Computed values

1. Al2Ga3InSb6 in #8: PET-MAD-S 1.6+D3(BJ) (machine-learned potential) ΔEf -0.21 eV per atom
2. B4Ga2InN8Sc in #5: PET-OMat-S (machine-learned potential) ΔEf -0.65 eV per atom
3. Zn4ZrP2As2 in P4/mmm: DFT-PBE ΔEf -0.28 eV per atom
4. Hg3Se2Te2Zn in #8: DFT-PBEsol ΔEf -0.24 eV per atom
5. CuNi2Sn in #40: PET-OMat-S (machine-learned potential) ΔEf -0.12 eV per atom
6. AsGa4Sb3 in #215: PET-OMat-S (machine-learned potential) ΔEf -0.17 eV per atom
7. BaSrMn2O6 in P63/mmc: WC (remark: not the ground state; doubtful: it includes the strain energy of another functional's geometry) ΔEf -2.33 eV per atom
8. Nb3P4Ta in #25: revTPSS (remark: doubtful: it includes the strain energy of another functional's geometry) ΔEf -1.04 eV per atom
9. NbS3TeW, sheet: MACE-MPA-0 (machine-learned potential) ΔEf -0.74 eV per atom
10. BiSbSeTe2 in #10: MS2 (remark: doubtful: it includes the strain energy of another functional's geometry) ΔEf -0.22 eV per atom
11. F6Mg4O in #137: DFT-PBEsol ΔEf -3.35 eV per atom
12. GeO8SiSn2 in #44: DFT-PBE ΔEf -1.79 eV per atom
13. CoFeNiPt in #25: PET-OMat-S (machine-learned potential) ΔEf -0.08 eV per atom
14. Ga3In2P2Sb3 in #44: PET-MAD-S 1.6 (machine-learned potential) ΔEf -0.28 eV per atom
15. Hf4Se10Ti in #12: DFT (LDA) (remark: doubtful: it includes the strain energy of another functional's geometry) ΔEf -1.33 eV per atom
16. MoTe4W in #12, sheet, 1-layer: rev-vdW-DF2 ΔEf -0.07 eV per atom
17. GaInSe2 in #160: PBE+D3 (remark: doubtful: it includes the strain energy of another functional's geometry) ΔEf -0.54 eV per atom
18. ZrMoN2 in P-6m2: DFT-PBE (remark: doubtful: it includes the strain energy of another functional's geometry) ΔEf -0.96 eV per atom
19. Al4BaSi4Zr in #10: MACE-MPA-0 (machine-learned potential) ΔEf -0.20 eV per atom
20. MoN3W2 in #187: DFT-PBE (remark: doubtful: it includes the strain energy of another functional's geometry) ΔEf -0.35 eV per atom
21. Ga3Se5TeTl3 in #8: r2SCAN+D3(BJ) ΔEf -0.43 eV per atom
22. AuCu2AsSeS3 in Cm: PBE+D4 ΔEf -0.11 eV per atom
23. Cs2Rb2S3Se3 in #8: DFT-PBE ΔEf -0.82 eV per atom
24. CGe3 in #187: DFT (r2SCAN) (remark: doubtful: it includes the strain energy of another functional's geometry) ΔEf 0.60 eV per atom